Relaxed structures from a DFT study of Zr(MeCp)(CH3) adsorbed on Al-terminated D023-ZrAl3(110)

They can include metastable forms and reference structures, such as a clean host or a free molecule. Learned potentials proposed many of the starting structures, and made any amorphous part.

A slab (Al66C7H10Zr19), relaxed in rev-vdW-DF2 with the first 48 atoms held:
102
Lattice="12.1265 0 0 -0.2084 12.1247 0 0 0 27.5" pbc="T T F"
Al 6.063 0 6
Al 0.993 1.01 6
Al 8.05 2.021 6
Al 2.979 3.031 6
Al 10.036 4.042 6
Al 4.966 5.052 6
Al -0.104 6.062 6
Al 6.952 7.073 6
Al 1.882 8.083 6
Al 8.938 9.094 6
Al 3.869 10.104 6
Al 10.925 11.114 6
Al 3.529 0.505 7.417
Zr 10.662 1.439 7.417
Zr 5.437 2.602 7.417
Al 0.444 3.537 7.417
Al 7.502 4.546 7.417
Zr 2.508 5.481 7.417
Zr 9.41 6.644 7.417
Al 4.416 7.579 7.417
Al 11.474 8.588 7.417
Zr 6.481 9.523 7.417
Zr 1.256 10.685 7.417
Al 8.389 11.62 7.417
Al 6.063 0 8.834
Al 0.993 1.01 8.834
Al 8.05 2.021 8.834
Al 2.979 3.031 8.834
Al 10.036 4.042 8.834
Al 4.966 5.052 8.834
Al -0.104 6.062 8.834
Al 6.952 7.073 8.834
Al 1.882 8.083 8.834
Al 8.938 9.094 8.834
Al 3.869 10.104 8.834
Al 10.925 11.114 8.834
Zr 3.451 0.581 10.25
Al 10.584 1.516 10.25
Al 5.515 2.525 10.25
Zr 0.522 3.46 10.25
Zr 7.423 4.623 10.25
Al 2.43 5.558 10.25
Al 9.488 6.567 10.25
Zr 4.495 7.502 10.25
Zr 11.396 8.665 10.25
Al 6.403 9.599 10.25
Al 1.334 10.608 10.25
Zr 8.467 11.543 10.25
Al 6.059 0 11.574
Al 8.049 2.018 11.581
Al -0.103 6.062 11.578
Al 1.883 8.078 11.588
Al 3.872 10.099 11.588
Al 1.005 1.025 11.724
Al 2.97 3.014 11.718
Al 10.045 4.045 11.656
Al 4.967 5.056 11.725
Al 6.949 7.072 11.687
Al 8.955 9.099 11.711
Al 10.914 11.099 11.723
Zr 10.658 1.443 13.04
Zr 1.277 10.671 13.047
Zr 5.453 2.581 13.056
Al 7.454 4.592 13.1
Zr 2.509 5.473 13.063
Zr 9.41 6.634 13.064
Zr 6.493 9.494 13.07
Al 3.465 0.567 13.426
Al 0.469 3.491 13.405
Al 11.426 8.645 13.402
Al 8.457 11.562 13.412
Al 4.518 7.465 13.458
Al 8.057 2.039 14.224
Al -0.093 6.068 14.227
Al 1.9 8.08 14.239
Al 3.878 10.087 14.237
Al 5.856 12.094 14.206
Al 9.998 4.051 14.376
Al 0.995 1.024 14.538
Al 2.932 3.024 14.54
Al 8.979 9.127 14.505
Al 10.931 11.107 14.53
Al 4.95 4.976 14.646
Al 6.978 7.055 14.679
Zr 7.494 4.521 15.927
H 8.05 1.306 16.652
H 7.192 7.906 16.679
C 7.339 6.812 16.79
H 5.495 2.179 16.872
C 7.726 2.253 17.089
H 10.527 2.464 17.129
H 8.372 6.727 17.183
C 6.375 2.668 17.28
H 6.612 6.525 17.564
C 8.59 3.162 17.775
C 10.065 2.992 17.977
C 6.391 3.833 18.079
H 10.577 3.958 18.098
C 7.75 4.139 18.38
H 5.516 4.396 18.397
H 10.258 2.397 18.886
H 8.098 4.974 18.986

A slab (Al66C7H10Zr19), relaxed in rev-vdW-DF2 with the first 48 atoms held:
102
Lattice="12.1265 0 0 -0.2084 12.1247 0 0 0 27.5" pbc="T T F"
Al 6.063 0 6
Al 0.993 1.01 6
Al 8.05 2.021 6
Al 2.979 3.031 6
Al 10.036 4.042 6
Al 4.966 5.052 6
Al -0.104 6.062 6
Al 6.952 7.073 6
Al 1.882 8.083 6
Al 8.938 9.094 6
Al 3.869 10.104 6
Al 10.925 11.114 6
Al 3.529 0.505 7.417
Zr 10.662 1.439 7.417
Zr 5.437 2.602 7.417
Al 0.444 3.537 7.417
Al 7.502 4.546 7.417
Zr 2.508 5.481 7.417
Zr 9.41 6.644 7.417
Al 4.416 7.579 7.417
Al 11.474 8.588 7.417
Zr 6.481 9.523 7.417
Zr 1.256 10.685 7.417
Al 8.389 11.62 7.417
Al 6.063 0 8.834
Al 0.993 1.01 8.834
Al 8.05 2.021 8.834
Al 2.979 3.031 8.834
Al 10.036 4.042 8.834
Al 4.966 5.052 8.834
Al -0.104 6.062 8.834
Al 6.952 7.073 8.834
Al 1.882 8.083 8.834
Al 8.938 9.094 8.834
Al 3.869 10.104 8.834
Al 10.925 11.114 8.834
Zr 3.451 0.581 10.25
Al 10.584 1.516 10.25
Al 5.515 2.525 10.25
Zr 0.522 3.46 10.25
Zr 7.423 4.623 10.25
Al 2.43 5.558 10.25
Al 9.488 6.567 10.25
Zr 4.495 7.502 10.25
Zr 11.396 8.665 10.25
Al 6.403 9.599 10.25
Al 1.334 10.608 10.25
Zr 8.467 11.543 10.25
Al 8.053 2.024 11.586
Al 10.032 4.046 11.589
Al 12.016 6.059 11.575
Al 1.862 8.078 11.641
Al 3.868 10.113 11.623
Al 5.859 12.122 11.554
Al 1.013 1.02 11.725
Al 2.964 3.024 11.718
Al 4.967 5.061 11.692
Al 6.931 7.061 11.74
Al 8.942 9.106 11.716
Al 10.919 11.099 11.722
Zr 10.658 1.453 13.048
Zr 1.268 10.673 13.049
Zr 5.44 2.627 13.061
Zr 2.498 5.493 13.056
Zr 9.395 6.649 13.066
Al 4.392 7.615 13.084
Zr 6.47 9.539 13.068
Al 3.49 0.539 13.407
Al 0.512 3.473 13.421
Al 7.429 4.641 13.416
Al 11.437 8.63 13.395
Al 8.477 11.552 13.424
Al 6.108 0.036 14.172
Al 8.06 2.04 14.234
Al 10.03 4.045 14.242
Al 11.997 6.053 14.22
Al 1.868 8.052 14.362
Al 3.865 10.1 14.413
Al 1.016 1.012 14.539
Al 2.978 3.001 14.535
Al 4.957 5.106 14.521
Al 8.979 9.091 14.547
Al 10.94 11.1 14.536
Al 6.92 7.126 14.66
Zr 4.344 7.622 15.93
H 4.134 11.112 16.36
C 4.189 10.018 16.53
H 4.776 4.526 17.032
H 2.235 5.456 16.996
H 5.198 9.881 16.971
C 4.449 5.518 17.348
H 3.411 9.825 17.283
C 3.099 5.971 17.408
H 7.25 5.699 17.547
C 5.288 6.484 17.988
C 3.09 7.217 18.076
C 6.744 6.318 18.303
H 2.21 7.828 18.268
H 7.265 7.284 18.353
C 4.434 7.532 18.43
H 4.761 8.424 18.961
H 6.867 5.821 19.28

A slab (Al66C7H10Zr19), relaxed in rev-vdW-DF2 with the first 48 atoms held:
102
Lattice="12.1265 0 0 -0.2084 12.1247 0 0 0 27.5" pbc="T T F"
Al 6.063 0 6
Al 0.993 1.01 6
Al 8.05 2.021 6
Al 2.979 3.031 6
Al 10.036 4.042 6
Al 4.966 5.052 6
Al -0.104 6.062 6
Al 6.952 7.073 6
Al 1.882 8.083 6
Al 8.938 9.094 6
Al 3.869 10.104 6
Al 10.925 11.114 6
Al 3.529 0.505 7.417
Zr 10.662 1.439 7.417
Zr 5.437 2.602 7.417
Al 0.444 3.537 7.417
Al 7.502 4.546 7.417
Zr 2.508 5.481 7.417
Zr 9.41 6.644 7.417
Al 4.416 7.579 7.417
Al 11.474 8.588 7.417
Zr 6.481 9.523 7.417
Zr 1.256 10.685 7.417
Al 8.389 11.62 7.417
Al 6.063 0 8.834
Al 0.993 1.01 8.834
Al 8.05 2.021 8.834
Al 2.979 3.031 8.834
Al 10.036 4.042 8.834
Al 4.966 5.052 8.834
Al -0.104 6.062 8.834
Al 6.952 7.073 8.834
Al 1.882 8.083 8.834
Al 8.938 9.094 8.834
Al 3.869 10.104 8.834
Al 10.925 11.114 8.834
Zr 3.451 0.581 10.25
Al 10.584 1.516 10.25
Al 5.515 2.525 10.25
Zr 0.522 3.46 10.25
Zr 7.423 4.623 10.25
Al 2.43 5.558 10.25
Al 9.488 6.567 10.25
Zr 4.495 7.502 10.25
Zr 11.396 8.665 10.25
Al 6.403 9.599 10.25
Al 1.334 10.608 10.25
Zr 8.467 11.543 10.25
Al 6.059 0.005 11.588
Al 8.043 2.018 11.575
Al 10.017 4.035 11.637
Al -0.104 6.07 11.622
Al 1.886 8.08 11.553
Al 3.872 10.107 11.585
Al 0.995 1.02 11.693
Al 2.958 3.018 11.744
Al 4.969 5.063 11.715
Al 6.946 7.058 11.722
Al 8.958 9.103 11.725
Al 10.91 11.107 11.717
Zr 9.422 6.631 13.049
Zr 6.477 9.537 13.048
Zr 10.651 1.45 13.052
Zr 5.422 2.608 13.068
Al 0.421 3.571 13.087
Zr 2.497 5.497 13.068
Zr 1.259 10.71 13.06
Al 3.455 0.602 13.417
Al 7.462 4.59 13.399
Al 4.504 7.51 13.424
Al 11.436 8.621 13.406
Al 8.457 11.555 13.42
Al 6.057 0.003 14.241
Al 8.024 2.012 14.218
Al 1.929 8.119 14.169
Al 3.879 10.124 14.232
Al 10.02 4.01 14.352
Al 12.018 6.059 14.41
Al 0.985 1.065 14.522
Al 5.004 5.051 14.547
Al 6.967 7.059 14.537
Al 8.961 9.095 14.54
Al 10.924 11.083 14.534
Al 2.946 3.082 14.682
Zr 0.351 3.581 15.936
H 0.234 7.07 16.354
C 0.228 5.975 16.524
H 10.356 1.339 16.893
H 1.228 5.786 16.969
H 0.802 0.524 17.058
C 11.175 1.897 17.342
H 11.566 5.824 17.276
C 0.414 1.496 17.365
H 8.998 3.615 17.557
C 1.158 2.508 18.041
C 11.052 3.143 18.008
H 2.223 2.483 18.256
C 9.77 3.859 18.301
H 9.893 4.952 18.315
C 0.237 3.516 18.436
H 0.486 4.422 18.983
H 9.387 3.564 19.292

A slab (Al66C7H10Zr19), relaxed in rev-vdW-DF2 with the first 48 atoms held:
102
Lattice="12.1265 0 0 -0.2084 12.1247 0 0 0 27.5" pbc="T T F"
Al 6.063 0 6
Al 0.993 1.01 6
Al 8.05 2.021 6
Al 2.979 3.031 6
Al 10.036 4.042 6
Al 4.966 5.052 6
Al -0.104 6.062 6
Al 6.952 7.073 6
Al 1.882 8.083 6
Al 8.938 9.094 6
Al 3.869 10.104 6
Al 10.925 11.114 6
Al 3.529 0.505 7.417
Zr 10.662 1.439 7.417
Zr 5.437 2.602 7.417
Al 0.444 3.537 7.417
Al 7.502 4.546 7.417
Zr 2.508 5.481 7.417
Zr 9.41 6.644 7.417
Al 4.416 7.579 7.417
Al 11.474 8.588 7.417
Zr 6.481 9.523 7.417
Zr 1.256 10.685 7.417
Al 8.389 11.62 7.417
Al 6.063 0 8.834
Al 0.993 1.01 8.834
Al 8.05 2.021 8.834
Al 2.979 3.031 8.834
Al 10.036 4.042 8.834
Al 4.966 5.052 8.834
Al -0.104 6.062 8.834
Al 6.952 7.073 8.834
Al 1.882 8.083 8.834
Al 8.938 9.094 8.834
Al 3.869 10.104 8.834
Al 10.925 11.114 8.834
Zr 3.451 0.581 10.25
Al 10.584 1.516 10.25
Al 5.515 2.525 10.25
Zr 0.522 3.46 10.25
Zr 7.423 4.623 10.25
Al 2.43 5.558 10.25
Al 9.488 6.567 10.25
Zr 4.495 7.502 10.25
Zr 11.396 8.665 10.25
Al 6.403 9.599 10.25
Al 1.334 10.608 10.25
Zr 8.467 11.543 10.25
Al 6.065 -0.001 11.563
Al 10.043 4.04 11.579
Al -0.098 6.065 11.584
Al 1.879 8.079 11.583
Al 3.861 10.1 11.57
Al 0.99 1.015 11.71
Al 8.051 2.024 11.657
Al 2.943 3.01 11.745
Al 4.975 5.074 11.703
Al 6.957 7.08 11.683
Al 8.958 9.121 11.725
Al 10.908 11.105 11.729
Zr 5.437 2.581 12.988
Zr 9.434 6.637 13.042
Zr 6.465 9.55 13.045
Zr 10.652 1.455 13.058
Zr 2.51 5.482 13.057
Zr 1.262 10.673 13.05
Al 3.45 0.561 13.357
Al 0.526 3.469 13.42
Al 7.429 4.605 13.383
Al 4.508 7.48 13.441
Al 11.411 8.655 13.416
Al 8.437 11.591 13.418
Al 6.048 0.017 14.22
Al 10.057 4.058 14.233
Al -0.083 6.062 14.234
Al 1.896 8.073 14.235
Al 3.86 10.085 14.207
Al 8.103 2.058 14.414
Al 1 1.017 14.535
Al 7.004 7.114 14.452
Al 2.988 3.01 14.625
Al 8.951 9.125 14.552
Al 10.906 11.11 14.557
Al 4.954 5.001 14.653
Zr 5.658 2.518 15.981
H 6.027 11.367 16.526
C 5.454 4.825 16.725
H 3.686 0.119 16.817
H 5.281 5.907 16.844
C 5.927 0.182 16.991
H 8.738 0.357 17.027
H 6.517 4.68 17.026
C 4.578 0.584 17.234
H 4.792 4.371 17.487
C 6.811 1.048 17.713
C 8.282 0.839 17.905
C 4.612 1.695 18.105
H 8.812 1.786 18.082
C 5.98 1.987 18.39
H 3.743 2.238 18.472
H 8.461 0.185 18.776
H 6.338 2.785 19.041

A slab (Al66C7H10Zr19), relaxed in rev-vdW-DF2 with the first 48 atoms held:
102
Lattice="12.1265 0 0 -0.2084 12.1247 0 0 0 27.5" pbc="T T F"
Al 6.063 0 6
Al 0.993 1.01 6
Al 8.05 2.021 6
Al 2.979 3.031 6
Al 10.036 4.042 6
Al 4.966 5.052 6
Al -0.104 6.062 6
Al 6.952 7.073 6
Al 1.882 8.083 6
Al 8.938 9.094 6
Al 3.869 10.104 6
Al 10.925 11.114 6
Al 3.529 0.505 7.417
Zr 10.662 1.439 7.417
Zr 5.437 2.602 7.417
Al 0.444 3.537 7.417
Al 7.502 4.546 7.417
Zr 2.508 5.481 7.417
Zr 9.41 6.644 7.417
Al 4.416 7.579 7.417
Al 11.474 8.588 7.417
Zr 6.481 9.523 7.417
Zr 1.256 10.685 7.417
Al 8.389 11.62 7.417
Al 6.063 0 8.834
Al 0.993 1.01 8.834
Al 8.05 2.021 8.834
Al 2.979 3.031 8.834
Al 10.036 4.042 8.834
Al 4.966 5.052 8.834
Al -0.104 6.062 8.834
Al 6.952 7.073 8.834
Al 1.882 8.083 8.834
Al 8.938 9.094 8.834
Al 3.869 10.104 8.834
Al 10.925 11.114 8.834
Zr 3.451 0.581 10.25
Al 10.584 1.516 10.25
Al 5.515 2.525 10.25
Zr 0.522 3.46 10.25
Zr 7.423 4.623 10.25
Al 2.43 5.558 10.25
Al 9.488 6.567 10.25
Zr 4.495 7.502 10.25
Zr 11.396 8.665 10.25
Al 6.403 9.599 10.25
Al 1.334 10.608 10.25
Zr 8.467 11.543 10.25
Al 6.064 -0.001 11.577
Al 10.038 4.042 11.582
Al -0.105 6.066 11.574
Al 1.887 8.08 11.588
Al 3.873 10.103 11.588
Al 1.007 1.022 11.723
Al 8.045 2.011 11.662
Al 2.974 3.015 11.709
Al 4.966 5.055 11.687
Al 6.948 7.071 11.724
Al 8.955 9.104 11.718
Al 10.91 11.102 11.724
Zr 10.658 1.444 13.041
Zr 1.269 10.664 13.048
Zr 5.446 2.602 13.064
Al 7.454 4.592 13.104
Zr 2.535 5.47 13.069
Zr 9.431 6.628 13.053
Zr 6.488 9.523 13.062
Al 3.47 0.552 13.402
Al 0.502 3.47 13.412
Al 11.41 8.65 13.426
Al 8.433 11.598 13.403
Al 4.529 7.481 13.455
Al 10.015 4.035 14.224
Al -0.076 6.06 14.207
Al 1.898 8.073 14.237
Al 3.871 10.086 14.239
Al 5.848 12.113 14.226
Al 8.039 2.057 14.393
Al 1 1.004 14.528
Al 2.945 2.991 14.501
Al 8.944 9.143 14.539
Al 10.908 11.112 14.538
Al 7.027 7.092 14.637
Al 4.98 5.029 14.671
Zr 7.517 4.564 15.935
H 10.69 4.003 16.679
H 4.123 4.775 16.659
C 5.221 4.675 16.782
H 9.891 6.586 16.829
C 9.759 4.367 17.116
H 5.345 3.648 17.181
C 9.374 5.73 17.258
H 5.468 5.418 17.554
C 8.817 3.567 17.826
H 8.854 2.486 17.938
H 7.713 7.882 17.86
C 8.208 5.794 18.064
C 7.867 4.449 18.408
C 7.551 7.046 18.556
H 6.466 6.924 18.695
H 7.022 4.154 19.026
H 7.97 7.337 19.534
